Calculated properties

PBE+U run on trigonal LiCdNiF6 (P-31c) finished: volume = 12.3 Å^3/atom
rev-vdW-DF2 run on hexagonal NbReS4 (P-6m2) finished: volume = 18.3 Å^3/atom